{"compound": "gaseous ReOCl", "system": "name: chlorooxorhenium", "method": "binary-encounter-Bethe (BEB) theory on G0W0 levels//ωB97X-D3(BJ)", "remark": "not checked against measurements", "total electron-impact ionization cross section at 10 eV [Å²]": 0.226, "total electron-impact ionization cross section at 12 eV [Å²]": 0.786, "total electron-impact ionization cross section at 15 eV [Å²]": 2.03, "total electron-impact ionization cross section at 20 eV [Å²]": 4.48, "total electron-impact ionization cross section at 30 eV [Å²]": 7.55, "total electron-impact ionization cross section at 50 eV [Å²]": 9.95}
{"compound": "amorphous In-Ga-Zn-O (In:Ga:Zn = 3:1:1)", "system": "In atom (with a share of the trapped electrons; neighbours O at 2.06, 2.14 and 2.15 Å; nearest metal In at 2.80 Å; 5.17 Å from the defect) at interstitial H (charge -1; as a hydroxyl; nearest metals Zn at 2.3 Å, In at 2.4 Å, In at 2.5 Å, In at 3.0 Å and In at 3.2 Å)", "method": "r2SCAN", "remark": "such values missed their lab check, which had only other elements; a learned potential made the glass; it may ionize in a larger cell; metals trap two of the electrons, and in HSE06 such forms are almost never as stable as charge +1; the sign means little, as η is near 1", "quadrupole coupling C_Q of ¹¹⁵In [MHz]": -285, "field-gradient asymmetry η": 0.99}